Simulation summary

1. Mn1 Th6 Tl2 (P-62m): r2SCAN formation energy -0.08 eV atom⁻¹
2. C3 Sn2 Zr5 (R-3m), (01-12) slab: r2SCAN electron work function 3.68 eV
3. Br1 Hf1 (R-3m): r²SCAN+D4 formation energy -1.11 eV atom⁻¹
4. TaVW (I4mm): r2SCAN crystallographic density D_x 14.67 g/cm3, cohesive energy (E_coh) 6.91 eV atom⁻¹, density of states at the Fermi level 1.022 per eV per atom
5. Cu2 Se1 Sn1 Te2 (Imm2): r²SCAN+rVV10 formation energy -0.20 eV atom⁻¹
6. Ge1 O5 Sr1 Zr1 (C2/c): r²SCAN+rVV10 B_0 110 GPa
7. orthorhombic lanthanum scandium oxide, ion: O, by: vacancy, directions: 1: a learned potential (on structures that it relaxed and DFT didn't) ML-potential V_O hopping barrier E_mig for the easiest percolating pathway 0.76 eV
8. zinc-blende GaN (F-43m): r2SCAN high-frequency dielectric constant ε_∞ (r2SCAN) 5.52; vs observed: electronic permittivity 5.35 (zinc blende, single crystal, 300 K)